DFT results

formula; symmetry; case; theory; frequency of the lowest Γ-point optical mode (negative values denote imaginary frequencies) [cm-1]
MgPb₂S₂Se; Immm; -2.4% equibiaxial strain in (001); DFT-PBE; 57.05
zinc-blende GaAs; F-43m; +1.5% biaxial strain in the (110) plane; bond-order (force field); 297.5